First-principles data

Mg1 S2 (R-3m, No. 166), +4.5% shear deformation between [0001] and [1-100] by PBE -> calculated energy band gap 1.00 eV
SnSiC2 (P63mc) by PBE -> directionally averaged hole effective mass (harmonic mean) 0.478 m_0, G_Hill 114.3 GPa, VRH-averaged elastic modulus E 276.4 GPa, elastic tensor component C11 321.4 GPa, elastic tensor component C12 84.98 GPa
CsCuCl2 (Cmcm) by r2SCAN (remark: doubtful) -> directionally averaged hole effective mass (harmonic mean) 2.571 m_0
Co3 Fe3 Si2 (R3m, No. 160), biaxially strained by -1% in the (0001) plane by LDA -> strain component in the direction normal to (0001) 0.690 %